Hg4InGa7O16 (R-3m, #166), carriers: electrons | HSE06 hybrid DFT | least vertical distance from the electrons' band to the next, near its edge, in HSE06, up to 5 eV: 2.46 eV